| Compound | Space group | Case | Method | Remark | Result |
|---|---|---|---|---|---|
| Ru6Nb3TaLa2 | I4mm | - | PET-OMat-S (machine-learned potential) | doubtful: the cell and its end members may not have kept one structure | alloy formation enthalpy from the P4/mmm parent compounds LaNb2Ru3 and LaTa2Ru3 0.765 meV per atom |
| AgNCO | Cmcm | - | r2SCAN+D3(BJ) | without LO-TO splitting | highest Γ-point phonon frequency 2182 cm⁻¹ |
| Hg5SSe4 | I-4 | - | HSE06 hybrid DFT | - | calculated E_gap 0.0 eV |
| Ba2LaTaO6 | C2/m | - | r2SCAN meta-GGA | - | lowest zone-center optical phonon frequency (negative if imaginary) 62.52 cm⁻¹; average electronic part of the relative permittivity 4.312; polarization-averaged long-wavelength refractive index 2.077 |
| Y2HfIn3 | P4/mmm | - | r2SCAN meta-GGA | - | cell volume per atom 24 Å^3/atom |
| Lu3GeS2 | P-3m1 | - | r2SCAN meta-GGA | - | formation energy -1.8 eV per atom |
| Pb2RbCsSTe2 | Cm | - | r2SCAN meta-GGA | - | formation energy -0.9 eV per atom |
| CdAg6Al | P-6m2 | - | MS0 | - | density of electronic states g(E) within roughly 0.2 eV on either side of the Fermi level 0.320 states/eV per atom |
| CoAl2 | P-62m | - | PET-OMat-S (machine-learned potential) | without LO-TO splitting | highest Γ-point phonon frequency 400 cm⁻¹ |
| Li3NaRb2Cs2S4 | Fmm2 | - | GGA-PBEsol | - | cell volume per atom 25 Å^3/atom |
| RaPdBr6 | R-3m | - | B3LYP+SOC | - | calculated direct band gap 1.350 eV |
| Li6BiSb | Pmmn | 2 + 2 superlattice | r2SCAN meta-GGA | - | cell volume per atom 18 Å^3/atom |